First-principles data

r2SCAN+rVV10 run on SrRhBi (P2₁/m) finished: interband part of Im ε(ω) at a photon energy of 0.5 eV = 14, interband part of Im ε(ω) at a photon energy of 0.75 eV = 31, interband part of Im ε(ω) at a photon energy of 1 eV = 16, interband part of Im ε(ω) at a photon energy of 1.25 eV = 15, interband part of Im ε(ω) at a photon energy of 1.5 eV = 13, interband part of Im ε(ω) at a photon energy of 2 eV = 16
r2SCAN run on La₂Pd₃AgAs₄ (P4̄m2) finished: interband part of Im ε(ω) at a photon energy of 3 eV = 12, interband part of Im ε(ω) at a photon energy of 5 eV = 7.1
r2SCAN run on Y2Zn3Ga4Al (P-4m2) finished: interband part of Im ε(ω) at a photon energy of 3 eV = 21, interband part of Im ε(ω) at a photon energy of 5 eV = 7.7
r2SCAN run on CoNi₂ (I4/mmm) finished: interband part of Im ε(ω) at a photon energy of 3 eV = 13, interband part of Im ε(ω) at a photon energy of 5 eV = 4.0
r2SCAN run on ordered CaSn₀.₅Ge₀.₅ (Amm2) finished: interband part of Im ε(ω) at a photon energy of 0.5 eV = 4.8, interband part of Im ε(ω) at a photon energy of 0.75 eV = 5.6, interband part of Im ε(ω) at a photon energy of 1 eV = 6.4, interband part of Im ε(ω) at a photon energy of 1.25 eV = 3.8, interband part of Im ε(ω) at a photon energy of 1.5 eV = 6.0, interband part of Im ε(ω) at a photon energy of 2 eV = 11
r2SCAN run on ScNi2Ge3 (I4/mmm) finished: interband part of Im ε(ω) at a photon energy of 0.5 eV = 68, interband part of Im ε(ω) at a photon energy of 0.75 eV = 34, interband part of Im ε(ω) at a photon energy of 1 eV = 26, interband part of Im ε(ω) at a photon energy of 1.25 eV = 23, interband part of Im ε(ω) at a photon energy of 1.5 eV = 21, interband part of Im ε(ω) at a photon energy of 2 eV = 20
r2SCAN+rVV10 run on Ag₂GeSbTe₄ (P2/m) finished: interband part of Im ε(ω) at a photon energy of 0.5 eV = 4.8, interband part of Im ε(ω) at a photon energy of 0.75 eV = 6.9, interband part of Im ε(ω) at a photon energy of 1 eV = 15, interband part of Im ε(ω) at a photon energy of 1.25 eV = 22, interband part of Im ε(ω) at a photon energy of 1.5 eV = 29, interband part of Im ε(ω) at a photon energy of 2 eV = 37
r2SCAN run on Hf2Pd3Au3 (R32) finished: interband part of Im ε(ω) at a photon energy of 0.5 eV = 18, interband part of Im ε(ω) at a photon energy of 0.75 eV = 4.8, interband part of Im ε(ω) at a photon energy of 1 eV = 3.0, interband part of Im ε(ω) at a photon energy of 1.25 eV = 5.9, interband part of Im ε(ω) at a photon energy of 1.5 eV = 11, interband part of Im ε(ω) at a photon energy of 2 eV = 29
r2SCAN run on Zr3NiIr2Ga2Al (Amm2) finished: interband part of Im ε(ω) at a photon energy of 3 eV = 17, interband part of Im ε(ω) at a photon energy of 5 eV = 12
r2SCAN run on Sr₂Au₁₅Sn₂ (R3̄m) finished: interband part of Im ε(ω) at a photon energy of 3 eV = 9.5, interband part of Im ε(ω) at a photon energy of 5 eV = 5.0
r2SCAN run on Sr₃Co₄Sn₄ (I4̄3m) finished: interband part of Im ε(ω) at a photon energy of 0.5 eV = 46, interband part of Im ε(ω) at a photon energy of 0.75 eV = 37, interband part of Im ε(ω) at a photon energy of 1 eV = 37, interband part of Im ε(ω) at a photon energy of 1.25 eV = 27, interband part of Im ε(ω) at a photon energy of 1.5 eV = 24, interband part of Im ε(ω) at a photon energy of 2 eV = 16
r2SCAN run on SrPt6Al12 (R-3m) finished: interband part of Im ε(ω) at a photon energy of 3 eV = 20, interband part of Im ε(ω) at a photon energy of 5 eV = 7.1
r2SCAN run on Sc₅Mg₂Rh₂Pt (P4/mbm) finished: interband part of Im ε(ω) at a photon energy of 0.5 eV = 71, interband part of Im ε(ω) at a photon energy of 0.75 eV = 44, interband part of Im ε(ω) at a photon energy of 1 eV = 36, interband part of Im ε(ω) at a photon energy of 1.25 eV = 32, interband part of Im ε(ω) at a photon energy of 1.5 eV = 23, interband part of Im ε(ω) at a photon energy of 2 eV = 15
r2SCAN+U run on BiCu₃Ni₄O₁₂ (Im3̄) finished: interband part of Im ε(ω) at a photon energy of 3 eV = 6.9, interband part of Im ε(ω) at a photon energy of 5 eV = 3.6
r2SCAN run on NbFeRuIr (Pmmm) finished: interband part of Im ε(ω) at a photon energy of 0.5 eV = 75, interband part of Im ε(ω) at a photon energy of 0.75 eV = 58, interband part of Im ε(ω) at a photon energy of 1 eV = 45, interband part of Im ε(ω) at a photon energy of 1.25 eV = 36, interband part of Im ε(ω) at a photon energy of 1.5 eV = 31, interband part of Im ε(ω) at a photon energy of 2 eV = 38
r2SCAN run on Gd₂Co₁₇ (R3̄m) finished: interband part of Im ε(ω) at a photon energy of 0.5 eV = 122, interband part of Im ε(ω) at a photon energy of 0.75 eV = 68, interband part of Im ε(ω) at a photon energy of 1 eV = 46, interband part of Im ε(ω) at a photon energy of 1.25 eV = 34, interband part of Im ε(ω) at a photon energy of 1.5 eV = 26, interband part of Im ε(ω) at a photon energy of 2 eV = 21